First-principles data

Ba2Au5As3 (P-4m2, #115) was studied in MS0, where its density of states within about 0.4 eV of the Fermi energy equals 0.288 states/eV per atom.